DFT results

DFT-PBEsol predicts that Ta₂Zn₃Al₃ (Pmmm) has a density of states N(E) averaged over approximately EF ± 0.2 eV of 0.330 states/eV per atom.

AM05 predicts that ScCuAl₄Ge₂ (R3̄m) has a density of states N(E) averaged over approximately EF ± 0.2 eV of 0.199 states/eV per atom.

DFT-r2SCAN gives HfTiV₂N₄ (Pmm2) (+1.6% uniaxial strain along [001]) a density of states N(E) averaged over approximately EF ± 0.2 eV of 0.588 states/eV per atom, a strain energy Es of 3.117 meV per atom and an axial stress under uniaxial loading (tensile positive) of 6.342 GPa.

DFT (LDA) gives MgGa3 (Pm-3m) a density of states N(E) averaged over approximately EF ± 0.2 eV of 0.342 states/eV per atom.

DFT-HSE06 gives LiZr4In (Cmmm) a density of states N(E) averaged over approximately EF ± 0.2 eV of 0.593 states/eV per atom.

HSEsol gives NbMo₃Co₃ (P6̄m2) (-2.25% uniaxial strain along [11-20]) a density of states N(E) averaged over approximately EF ± 0.2 eV of 0.617 states/eV per atom.

DFT-PBEsol gives LaAgSbF (P4/nmm) (on the lattice of LaAgAsF) a density of states N(E) averaged over approximately EF ± 0.2 eV of 0.052 states/eV per atom.

DFT-r2SCAN predicts that Hf₂CrMoN₂ (Amm2) has a density of states N(E) averaged over approximately EF ± 0.2 eV of 0.561 states/eV per atom.

rev-vdW-DF2 gives ReNbS4 (R3m) a density of states N(E) averaged over approximately EF ± 0.2 eV of 0.677 states/eV per atom.

DFT-PBEsol gives NbCrMo6 (P4/mmm) a density of states N(E) averaged over approximately EF ± 0.2 eV of 0.589 states/eV per atom.

HISS predicts that CuZnGa₂ (Cmcm) has a density of states N(E) averaged over approximately EF ± 0.2 eV of 0.241 states/eV per atom.

DFT-r2SCAN gives CaWMnP2 (I-4m2) (+2% uniaxial strain along [100], other dimensions held) a density of states N(E) averaged over approximately EF ± 0.2 eV of 0.521 states/eV per atom, a spin polarization near EF of -0.20 % and a maximum site-projected spin moment of 3.231 μ_B.

HISS predicts that CoPd₅Si₃ (I4̄m2) has a density of states N(E) averaged over approximately EF ± 0.2 eV of 0.191 states/eV per atom.

DFT-PBEsol predicts that ε-Cu3Sn (Pmmn) (+1.2% shear strain between [100] and [010]) has a density of states N(E) averaged over approximately EF ± 0.2 eV of 0.268 states/eV per atom, a strain energy Es of 0.425 meV per atom and a shear stress component of 0.788 GPa.

vdW-DF3-opt1 predicts that Ca2TiRh3 (R-3m) has a density of states N(E) averaged over approximately EF ± 0.2 eV of 0.777 states/eV per atom.

DFT-PBEsol predicts that Mn₂NiGe (P4/mmm) has a density of states N(E) averaged over approximately EF ± 0.2 eV of 0.912 states/eV per atom, a mean Fermi velocity ⟨vF⟩ of 2.026 10⁵ m/s, a spin polarization near EF of 0.92 %, an arithmetic mean of the Voigt and Reuss shear moduli of 89.06 GPa, an E_Hill of 227.9 GPa and an elastic modulus C11 of 235.1 GPa.